Computed values

Formula	Space group	System	Functional	Remark	Result
Zn7S4Se3	Cm, #8	-	HSE06	-	calculated largest Eg near the Fermi energy 2.705 eV; calculated energy separation between the highest filled and lowest empty states 2.705 eV
Ba4N2FBr	R-3m, #166	substitutional carbon on the nitrogen site, 1 of 8 replaced	LDA	doubtful: it includes the strain energy of another functional's geometry	energy of substitution 4.35 eV
Al5P2Sb3	Imm2, #44	neutral phosphorus-on-antimony antisite defect (site 1 of 2), 30-atom supercell, referenced to the pure elements	SevenNet-0 (machine-learned potential)	-	formation enthalpy -0.75 eV
CuAl2-type Cr2B	-	substitutional chlorine on the boron site, 1 of 8 replaced	HISS	-	N(E) within ~0.4 eV of EF 0.442 states/eV per atom
PbSn2Se2Te (11-20)	P3m1, #156	t_film = 6.5 Å	HSE06	-	conduction band minimum below the vacuum level 3.86 eV
Zr3SnN (100)	Cmcm, #63	t_film = 3.4 Å	PET-OMAD-S (machine-learned potential)	-	surface energy γ 1.83 J m⁻²
Rb5CuSb2	R-3m, #166	-	SevenNet-0 (machine-learned potential)	-	volume 39.8 Å3/atom
TiS	P-6m2, #187	substitutional molybdenum on the titanium site, 1 of 18 replaced	r2SCAN	-	energy of substitution 2.42 eV
Rb2MgClBr3 (100)	Immm, #71	t_film = 10.0 Å	HSE12+SOC	-	calculated energy band gap 4.96 eV
Ba2CuP2O8	-	film, in (001) orientation,, thickness ≈ 13 Å, Se substituted for the outermost O	HISS	-	conduction band minimum below the vacuum level 6.25 eV
TaAlCo4	F-43m, #216	-	r2SCAN	-	N(E) within ~0.4 eV of EF 1.203 states/eV per atom
Zr2Ni2In (110)	Cmmm, #65	t_film = 15.0 Å	r2SCAN+rVV10	-	work function Φ 3.77 eV
K2UF6	P-62m	(10-10) surface, 5.7 Å film	PBEsol+U	doubtful: it includes the strain energy of another functional's geometry	surface energy γ 0.32 J m⁻²
La3Au2Ag3	P-62m	(10-10) surface, 6.4 Å film	r2SCAN+SOC	doubtful: it includes the strain energy of another functional's geometry	surface energy γ 1.14 J m⁻²
CsMnBiCl6	P312, #149	neutral chlorine interstitial, periodic cell with 27 atoms	LDA	-	total spin moment ms of the cell 14 μB; maximum atom-resolved spin moment 4.758 μB
WCu4	C2/m, #12	-	PBEsol	-	volume 12.5 Å3/atom
Zr2Pt4S6AsSe5	Cm	far pair	mBEEF	-	N(E) within ~0.4 eV of EF 0.202 states/eV per atom
Cu4CoSnSiS7	P1	-	PET-OMat-S+D3(BJ) (machine-learned potential)	not the ground state	volume 18.1 Å3/atom
Ni6InSn	P-6m2, #187	neutral boron interstitial defect, 24-atom supercell, referenced to the pure elements	vdW-DF2	doubtful: it includes the strain energy of another functional's geometry	formation enthalpy 0.62 eV
V2AuS4	Imm2, #44	-	r2SCAN	-	volume 19.0 Å3/atom
InGaS2	P63mc, #186	2D sheet, 3 monolayers	rev-vdW-DF2	-	energy of cleavage 0.27 J m⁻²
NiTi	P21/m	(001) surface, 18.6 Å film	HSE06	-	N(E) within ~0.2 eV of EF 0.337 states/eV per atom
CaScHf2N4 (110)	Imma, #74	t_film = 4.6 Å	LDA	-	N(E) within ~0.2 eV of EF 0.449 states/eV per atom
InGaAl3Sb5 (11-20)	R3m, #160	t_film = 6.6 Å	MACE-MPA-0 (machine-learned potential)	-	surface energy γ 0.44 J m⁻²
Ta4C2SbAs	P-6m2, #187	substitutional germanium on the arsenic site, 1 of 4 replaced	HSE06	-	N(E) within ~0.4 eV of EF 0.301 states/eV per atom
YbNi2P2	Fmmm, #69	-	PBEsol	doubtful: it relaxed to a cell whose proportions differ from the given one's by over 8%	B0 151 GPa
Ti2TaRh3 (110)	P4/mmm, #123	t_film = 4.1 Å	BEEF-vdW	-	N(E) within ~0.2 eV of EF 1.122 states/eV per atom
Ni3Cu	Imm2	-	PBEsol	-	enthalpy of formation 0.04 eV per atom
ZrSnSe4	P2/m	-	r2SCAN+D3(BJ)	-	N(E) within ~0.2 eV of EF 0.164 states/eV per atom
SnGe3	P-1	Pb substituting for Sn (next to 2 Ge and 2 Sn), 1 in 8	PBEsol	-	cell parameter a 4.139 Å; b 7.240 Å; lattice constant c 14.58 Å; average distance from the dopant site to its 4 nearest neighbors 2.775 Å; lattice volume change on a per-atom basis 0.595 %
CoPd2Se4	C2/m	-	rev-vdW-DF2	doubtful: it includes the strain energy of another functional's geometry	energy of mixing ΔE_mix (reference states: Pd3Se4 and Co3Se4, both in space group C2/m) 8.869 meV per atom
RbK2TiCl6	R-3, #148	-	PET-OMat-S (machine-learned potential)	-	enthalpy of formation -1.99 eV per atom